DFT results

At the r2SCAN level, TiZr2O6 (space group P-3m1, no. 164) shows a hole effective mass (harmonic mean over directions) of 0.727 mₑ. At the CHGNet 0.3.0 (machine-learned potential) level, ScBN2 (space group Cm, no. 8) (+2% isotropic strain within the (001) plane) shows an average volume per atom of 9.9 Å3/atom.